Sc2Fe3Si5 [P4/mnc] was studied in r2SCAN (remark: the magnetic order is undecided), where its net spin moment equals 0.00 Bohr magnetons per atom.
GaF3 [R-3c] was studied in r2SCAN+U, where its net spin moment equals 0.00 Bohr magnetons per atom.
Cs2CdVBr6 [Fm-3m] was studied in r2SCAN+U+rVV10, where its net spin moment equals 0.00 Bohr magnetons per atom.
Cs2Ge2Se5 [C2/c] was studied in r2SCAN+rVV10, where its net spin moment equals 0.00 Bohr magnetons per atom.
Tb6MgO6Cl8 [P-4m2] was studied in r2SCAN+rVV10 (remark: 4f moments left out), where its net spin moment equals 0.00 Bohr magnetons per atom.
Ca4PdCd3 [Im-3m] was studied in PBEsol, where its net spin moment equals 0.00 Bohr magnetons per atom.
Within PBE, NaMgPd2 [P4/mmm] is found to have a net spin moment of 0.00 Bohr magnetons per atom.
(NO2)H3F4 [P1] was studied in rev-vdW-DF2, where its net spin moment equals 0.00 Bohr magnetons per atom.